Simulation summary

F_O in amorphous In-Ga-Zn-O (In:Ga:Zn = 1:3:2), fourfold-coordinated O site, originally 1.85 Å from Ga, 2.06 and 2.12 Å from two In, 2.47 Å from Zn by HSE (remark: a learned potential made the glass; not checked against measurements; one site in one model; one of its charges may have a lower form; the ion has left its site, so it's more like an interstitial near a neutral vacancy; it settled at another place or with other bonds) → trap depth Ec − Et (+/-) -0.75 eV
an interstitial O2 molecule in amorphous In-Ga-Zn oxide (In:Ga:Zn = 3:1:2), at a site beside a void where it rests at charge 0 as a triplet O2 molecule, with O bonded to Zn at 2.27 Å, and O bonded to Zn at 2.13 Å by HSE06 (relaxed in HSE06) (remark: a learned potential made the glass; not checked against measurements, and a related check on crystals missed; one site in one model; includes a lasting rearrangement of the glass) → trap depth Ec − Et (-/2-) 0.29 eV
2H-moly disulfide, interstitial Si (Si_i) by DD-RSH-CAM (remark: a lower state may be missing; this method missed its lab check) → trap depth Ec − Et (2+/+) 0.58 eV, trap depth Ec − Et (+/2-) 0.35 eV
O interstitial in amorphous In-Ga-Zn-O (In:Ga:Zn = 5:1:6), site that relaxes to a peroxide ion in charge state 0, with one O bonded to two Zn at 1.97 and 1.99 Å and the second O to two In at 2.15 and 2.24 Å by HISS (remark: a learned potential made the glass; not checked against measurements, and a related check on crystals missed; a single hole may be bound too weakly; one site in one model; includes a lasting rearrangement of the glass; a lower form of another sort isn't counted) → trap depth Ec − Et (-/2-) 1.89 eV, trap level Et − Ev (-/2-) 1.21 eV
interstitial O in amorphous Ga-Zn oxide (Ga:Zn = 1:2), at a site where it rests at charge 0 as a peroxide ion, with O bonded to Zn at 1.96 Å, Ga at 1.98 Å, and O bonded to Ga at 1.89 Å, Zn at 2.08 Å by HSE (remark: a learned potential made the glass; not checked against measurements, and a related check on crystals missed; a single hole may be bound too weakly; one site in one model) → trap depth Ec − Et (0/-) 1.51 eV, trap depth Ec − Et (-/2-) 1.81 eV, trap level Et − Ev (0/-) 1.26 eV, trap level Et − Ev (-/2-) 0.96 eV
O interstitial in amorphous In-Ga-Zn-O (In:Ga:Zn = 2:3:1), site adopting a peroxide structure at charge 0, where one O sits 1.90 Å from Ga and 2.16 Å from In, and the other 1.94 Å from Ga and 2.18 Å from Zn by r²SCAN (remark: a learned potential made the glass; not checked against measurements, and a related check on crystals missed; the RPA puts such levels lower in energy; one site in one model; includes a lasting rearrangement of the glass) → trap depth Ec − Et (0/2-) 1.23 eV
interstitial H in amorphous In-Ge-O with an In/Ge atomic ratio of 5/1, mean of the samples by HSE (remark: a learned potential made the glass; not checked against measurements; the RPA puts such levels lower in energy; some of its traps are shallow in r2SCAN, and may ionise in a larger cell) → energy of the conduction band minimum relative to the (+1/-1) transition level, between each charge state's most favourable site -0.81 eV
self-trapped holes (a peroxide at charge +2) in amorphous In-Ga-Zn oxide (In:Ga:Zn = 1:1:2), localized on atoms a few Å from an O site at the valence-band maximum, starting O–Zn distances 1.95 and 2.02 Å and O–In distances 2.12 and 2.35 Å by HSE (remark: a learned potential made the glass; not checked against measurements, and a related check on crystals missed; one site in one model) → trap depth Ec − Et (2+/0) 1.67 eV, trap level Et − Ev (2+/0) 0.93 eV
interstitial H in amorphous Sn-Zn-O with an Sn/Zn atomic ratio of 1/1, mean of the samples by HSE06 (relaxed in HSE06) (remark: a learned potential made the glass; not checked against measurements; the RPA puts such levels lower in energy; some of its traps are shallow in r2SCAN, and may ionise in a larger cell) → energy of the conduction band minimum relative to the (+1/-1) transition level, between each charge state's most favourable site -0.54 eV
interstitial O in amorphous In-Zn-O with an In/Zn atomic ratio of 5/1, site whose q = 0 optimized structure is a peroxide, cation distances 2.26 and 2.33 Å (both In) for one O, 2.06 Å (Zn), 2.29 Å (In) and 2.36 Å (In) for the other by HSE (remark: a learned potential made the glass; not checked against measurements, and a related check on crystals missed; a single hole may be bound too weakly; one site in one model; includes a lasting rearrangement of the glass; a lower form of another sort isn't counted) → trap depth Ec − Et (-/2-) 0.94 eV, trap level Et − Ev (-/2-) 0.82 eV
O-site vacancy in amorphous quaternary In–Ga–Zn–O, In:Ga:Zn = 5:1:3, N = 168 atoms, sample 2 by r²SCAN (remark: a learned potential made the glass; not checked against measurements; the RPA puts such levels lower in energy) → energy of the conduction band minimum relative to the (+2/0) transition level, between each charge state's most favourable site -0.68 eV
monoclinic As2Se3 [P21/c], B on As's site, on the 4e site with 3 Se neighbours at a mean 2.42 Å by DD-RSH-CAM (remark: a charge may not be stable; a lower state may be missing) → trap depth Ec − Et (0/2-) 0.05 eV